compound & symmetry & system & method & calculated band gap [eV] \\
\hline
SiS2 & P42/nmc, tetragonal & - & HSE06+D3(BJ) & 2.54 \\
CrMo2NbN4 & P3m1, trigonal & ordered, space group P3m1, 9% unlike pairs & LAK & 0.00 \\
Nb2MnO6 & P42/mnm, tetragonal & using the CuNb2O6 cell parameters & evGW0@r2SCAN & 1.86 \\
HfAl2MgO6 & R3, rhombohedral & - & r2SCANh & 6.87 \\